At the HSE06 level, Pt on a lattice site in diamond cubic Si [Fd-3m, cubic] (with the pure elements as reservoirs) (remark: a hybrid suits this metal reservoir poorly; not checked against measurements) shows an E_form at the VBM (q = +1) of 0.14 eV and an E_form at the VBM (q = -1) of 1.37 eV.

At the ωB97X-D3(BJ) level, the transition state of the gas-phase silylation Ru(C2H5)Cp(CO)2 + SiHCl3 → Ru(SiCl3)Cp(CO)2 + C2H6 (singlet path) shows an absolute value of the imaginary frequency of 97 cm-1, a length of the additional Ru-H bond between the two reactants of 1.58 angstrom, a MBO(Ru–H) for the additional bond between reactants 1 and 2 of 0.57 and a Hirshfeld partial charge summed over the first reactant's atoms of 0.16 e.

At the PBEsol level, interstitial N in RhSi [Pnma] (remark: not checked against measurements) shows a formation energy relative to the most stable N site in the extreme Rh-rich limit, where a native defect has zero formation energy of 0.44 eV, a formation energy relative to the most stable N site in the extreme Si-rich limit, where a native defect has zero formation energy of 1.44 eV and a formation energy relative to the most stable N site, at the midpoint of the chemical potential range of 0.00 eV.

According to TASK on r²SCAN+rVV10 geometries, a short-circuited W(110)/Hf0.5Zr0.5O2(001)/W(110) capacitor with a polar Pca2_1 film (6 cation planes thick, ordered alloy, bcc W strained to fit the film, abrupt single-domain model, polarization counted from cubic fluorite) (remark: the same calculation in r2SCAN+rVV10 missed its lab check; the film is so thin that its interfaces distort its middle; includes any change in the interface's bonding) has a change in electron Schottky barrier height on polarization reversal (P away from minus toward the electrode) of -0.29 eV.

According to HSE06 ΔSCF on r²SCAN+rVV10 geometries, an O atom (in C4H12NO3Si; bonded to H and O; accepting 2 H bonds from O, donating an H bond to O) of the adsorbed product of the step O-SiMe2(NMe2)* + O3 → O-SiMe2(NMeCH2-OOOH)* (earlier: SiMe2(NMe2)2 binds at O-H and loses NMe2 as HNMe2) on α-cristobalite SiO2(101) with 4.9 single silanols per nm² (coverage 0.61 per nm²) (remark: not checked against measurements; the product may have lower forms; less sure, as electrons probably drifted into a level that the hole pulls down) has an O 1s binding energy shift relative to O bonded to O in gas-phase O3 of -2.00 eV.

According to HISS, substitutional N on the O site in amorphous Ga-Zn-O (Ga:Zn = 1:5) (at an O site originally bonded to Ga at 1.80 Å, Ga at 1.82 Å, Zn at 1.96 Å) (remark: a learned potential made the glass; not checked against measurements, and a related check on crystals missed; a single hole may be bound too weakly; one site in one model) has a trap depth Ec − Et (−1/0) of 0.89 eV and a trap level Et − Ev (−1/0) of 2.60 eV.

According to r²SCAN-D4//PBE0-D3(BJ), the gas-phase reaction AlMe2Ph → AlMe2 + Ph (remark: not checked against measurements) has an enthalpy of bond dissociation at 298 K of 361.5 kJ mol⁻¹.

At the a mean-field microkinetic model on r²SCAN+rVV10//rev-vdW-DF2 (worse than guessing on published processes) level, CoSi growth on Co/Si-terminated CoSi(100) by thermal ALD with sequential pulses of Co(iPr2DAD)2 and SiH3CH3 (doses: 10 Pa for 2 s then 100 Pa for 10 s, with 5 s purges, iPr-dad: 1,4-diisopropyl-1,4-diazabutadiene) (remark: this model missed its lab check; growth from the precursor alone may be false; the model has no sink for the precursor's carbon, so any that stays limits growth; the slab's lower magnetic state isn't used; no growth of CoSi, with solid Si3N4 favoured; that may be false, as this functional puts deposition too far uphill) shows a net number of Co atoms deposited per unit area per cycle at 100 °C of 0.00 atoms/nm², a net number of Si atoms deposited per unit area per cycle at 100 °C of 0.00 atoms/nm², a net number of Co atoms deposited per unit area per cycle at 200 °C of 0.00 atoms/nm² and a net number of Si atoms deposited per unit area per cycle at 200 °C of 0.00 atoms/nm².

According to RPBE-D3//r²SCAN+rVV10, H2S adsorbed on Si0.5Ge0.5(100)-(2×1), with one H on each dimer atom (coverage 0.82 per nm², intact) (remark: not checked against measurements; one random arrangement of the alloy) has an adsorption energy (negative if bound) of -0.22 eV.

At the DD-RSH-CAM level, an interstitial K atom in bixbyite Y2O3 shows a shortest K–O bond length, q = +1 of 2.47 angstrom and a shortest K–O bond length, q = 0 of 2.43 angstrom.

At the PBEsol on HSE06 geometries level, Si on Al's site next to a vacancy of Al in α-Al2O3 [R-3c] (charge +1, spin 3/2, about C3 symmetry, nucleus: Al with 6 O at 1.85 to 1.96 Å, 4.0 Å from the atom with the most spin, mean of 3 alike) (remark: the ground state is unsure) shows a ²⁷Al CQ of 3.03 MHz and an atomic spin population (Voronoi partitioning) of 0.007 electrons.

At the harmonic transition-state theory on rev-vdW-DF2 level, the reaction Mo(N(CH3)2)4* + H* → Mo(N(CH3)2)3* + HN(CH3)2* on Mo(110) precovered with 11.4 H per nm² (1.75 nm² cell) (remark: this method missed its lab check on clean surfaces' barriers; may be too fast, as any rise to the separated fragments isn't counted) shows a log10 of the forward rate constant in s⁻¹ at 200 °C, per site at unit coverages of -1.9, a log10 of the forward rate constant in s⁻¹ at 300 °C, per site at unit coverages of 0.7 and a log10 of the forward rate constant in s⁻¹ at 400 °C, per site at unit coverages of 2.5.

According to DD-PBE0 on HSE06 geometries, Al-site C in wurtzite AlN (charge 0, spin 1/2, about Cs symmetry, nucleus: Al with 4 N at 1.87 to 2.03 Å, 3.15 Å from the atom with the most spin) (remark: the isotropic part lacks core polarization) has an a_iso(²⁷Al) of 84.8 MHz and a ²⁷Al anisotropic hyperfine constant b (A∥ = a + 2b) of 4.73 MHz.

According to harmonic transition-state theory on r²SCAN+rVV10//rev-vdW-DF2, cyclo[C(C(CH)(CH2))CCHC(CH3)CHCH](ads) + O(ads) → cyclo[C(C(CH)(CH2))CCHC(CH2)CHCH](ads) + OH(ads) on Ru(10-15) (remark: the same calculation in rev-vdW-DF2 missed its lab check on barriers) has a log10 of the forward rate constant in s⁻¹ at 200 °C, per site at unit coverages of -4.0, a log10 of the forward rate constant in s⁻¹ at 300 °C, per site at unit coverages of -1.0, a log10 of the forward rate constant in s⁻¹ at 400 °C, per site at unit coverages of 1.1 and a log10 of the reverse reaction rate per site in s⁻¹ at unit coverages and 300 °C of -2.0.

According to harmonic transition-state theory on rev-vdW-DF2, the reaction CH3CH(CH3)NCHCH* → CH3C(CH3)NCHCH* + H* on Si-terminated NiSi2(111) (remark: this method missed its lab check on barriers) has a log10 of the forward rate constant in s⁻¹ at 200 °C of -0.8, a log10 of the forward rate constant in s⁻¹ at 300 °C of 1.6, a log10 of the forward rate constant in s⁻¹ at 400 °C of 3.2 and a log10 of the reverse reaction rate per site in s⁻¹ at unit coverages and 300 °C of 8.3.

At the optB88-vdW//rev-vdW-DF2 level, the surface reaction SiH2I2(ad) → SiHI2(ad) + H(ad) on the Si termination of tetragonal MoSi2(112) in the presence of preadsorbed Si (16.9 atoms per nm²) (1.24 nm² cell) (remark: not checked against measurements; the surface itself rearranges; the layer rearranges into a lower form than its reference; the layer has a lower arrangement that the search missed) shows a reaction energy for separately adsorbed reactants and products of -1.36 eV.